## (1 1 0) LiPtPb surface (F-43m)
r2SCAN+rVV10 results
specific surface energy: 0.87 J/m2

## (0 1 0) RbSiF5 surface (P212121)
r2SCAN+rVV10 results
remark: perhaps lowered by a distortion
specific surface energy: 0.26 J/m2

## (1 0 1) tetragonal tungsten bronze Ba3Ta5O15 surface
r2SCAN results
specific surface energy: 1.05 J/m2

## (1 0 0) CdS2 surface (Pbca)
r2SCAN+rVV10 results
specific surface energy: 0.49 J/m2

## (1 0 1) MgZr2N3 surface (Pnma)
r2SCAN results
specific surface energy: 1.65 J/m2

## (1 1 0) Ni4B3 surface (C2221), no spin
r2SCAN results
specific surface energy: 2.19 J/m2

## (0 4 1) PtSn3O8 surface (Pmn21)
r2SCAN+rVV10 results
remark: may be polar
specific surface energy: 1.63 J/m2

## Cd6Te5S (P3m1), (11-21) surface
r2SCAN+rVV10 results
specific surface energy: 0.42 J/m2

## (2 3 1) HoErReB6 surface (Pbam)
r2SCAN+rVV10 results
specific surface energy: 2.82 J/m2

## Li5IrPt4In6 (F-43m), (311) surface
r2SCAN+rVV10 results
specific surface energy: 1.20 J/m2

## Co3Ga (P63/mmc), (21-30) surface
r2SCAN results
specific surface energy: 1.65 J/m2

## (11-23) KBeAs surface (P63/mmc)
r2SCAN+rVV10 results
specific surface energy: 0.68 J/m2

## (1 1 0) Ag3NbS4 surface (P-43m)
r2SCAN+rVV10 results
specific surface energy: 0.55 J/m2

## La2IrTa3O12 (P21), (001) surface
r2SCAN results
specific surface energy: 1.26 J/m2

## (3 1 0) Zr2MnGe2 surface (P4/mbm)
r2SCAN results
specific surface energy: 1.59 J/m2

## (1 0 1) Li12Al13O26 surface (P1)
r2SCAN results
specific surface energy: 1.27 J/m2